DFT results

| Crystal | Symmetry | Functional | Formation energy [eV/atom] |
|---|---|---|---|
| rhombohedral Lu7Zr8N16 | R-3m, No. 166 | GGA-PBEsol | -1.86 |
| monoclinic HfNbO4 | P2_1/c, No. 14 | r²SCAN | -3.23 |
| trigonal TaMoTe2S2 | P-3m1, No. 164 | r2SCAN+rVV10 | -0.73 |
| monoclinic CaLaCuGaO5 | Cm, No. 8 | r²SCAN | -2.51 |
| MgZnGeSeBrCl3 | Pm | r²SCAN | -1.30 |
| monoclinic YBi6SbS12 | P2_1/m, No. 11 | r2SCAN+rVV10 | -0.67 |
| trigonal Th2N | P-3m1, No. 164 | r²SCAN | -1.11 |
| orthorhombic TaSbO4F2 | Pnma, No. 62 | r2SCAN+rVV10 | -2.52 |
| Li4MgO3 | R-3m | r²SCAN | -2.21 |
| monoclinic Pt2AlGe | P2_1/c, No. 14 | r²SCAN | -0.77 |
| monoclinic Al7O10 | C2/m, No. 12 | r²SCAN | -3.20 |
| monoclinic Pd7B4 | C2/c, No. 15 | r²SCAN | -0.19 |